Calculated properties

Er₅Ni₃Al₃Ge₄ (No. 59); DFT-r2SCAN; interband ε2 (0.5 eV): 48; interband ε2 (0.75 eV): 32; interband ε2 (1 eV): 25; interband ε2 (1.25 eV): 22; interband ε2 (1.5 eV): 24; interband ε2 (2 eV): 21
CaAu₂Al₃ (No. 12); DFT-r2SCAN; interband ε2 (0.5 eV): 91; interband ε2 (0.75 eV): 68; interband ε2 (1 eV): 46; interband ε2 (1.25 eV): 27; interband ε2 (1.5 eV): 19; interband ε2 (2 eV): 14
CaPd₄P₂ (No. 136); DFT-r2SCAN; interband ε2 (3 eV): 7.5; interband ε2 (5 eV): 5.7
body-centered tetragonal ErRh₄B₄; DFT-r2SCAN; interband ε2 (0.5 eV): 87; interband ε2 (0.75 eV): 46; interband ε2 (1 eV): 25; interband ε2 (1.25 eV): 22; interband ε2 (1.5 eV): 26; interband ε2 (2 eV): 21
ScHfNiCu (No. 216); DFT-r2SCAN; interband ε2 (3 eV): 8.3; interband ε2 (5 eV): 8.4
AgZnSb (No. 12); DFT-r2SCAN; interband ε2 (0.5 eV): 13; interband ε2 (0.75 eV): 13; interband ε2 (1 eV): 14; interband ε2 (1.25 eV): 13; interband ε2 (1.5 eV): 13; interband ε2 (2 eV): 21
Mg₂RuGa₃ (No. 194); DFT-r2SCAN; interband ε2 (0.5 eV): 41; interband ε2 (0.75 eV): 22; interband ε2 (1 eV): 40; interband ε2 (1.25 eV): 26; interband ε2 (1.5 eV): 21; interband ε2 (2 eV): 21
Sr₂Pd₂Bi (No. 15); r2SCAN+rVV10; interband ε2 (0.5 eV): 43; interband ε2 (0.75 eV): 19; interband ε2 (1 eV): 18; interband ε2 (1.25 eV): 21; interband ε2 (1.5 eV): 19; interband ε2 (2 eV): 14
Ti₅Ta₅Si₆ (No. 38); DFT-r2SCAN; interband ε2 (3 eV): 14; interband ε2 (5 eV): 9.7
Y₆SiSe₅ (No. 12); DFT-r2SCAN; interband ε2 (3 eV): 4.5; interband ε2 (5 eV): 6.8
Pd₂Ag₅Au₂ (No. 2); DFT-r2SCAN; interband ε2 (0.5 eV): 62; interband ε2 (0.75 eV): 24; interband ε2 (1 eV): 10; interband ε2 (1.25 eV): 8.8; interband ε2 (1.5 eV): 11; interband ε2 (2 eV): 10
Nb₂V₄C₃P₃ (No. 15); DFT-r2SCAN; interband ε2 (3 eV): 15; interband ε2 (5 eV): 12